Simulation summary

PtZn$_{3}$(100) surface (I4/mmm, No. 139), 9.5 Å slab / r²SCAN / ⟨d$_{NN}$⟩: 2.637 Å / film thickness (nucleus to nucleus): 8.082 Å / minimum interatomic distance: 2.563 Å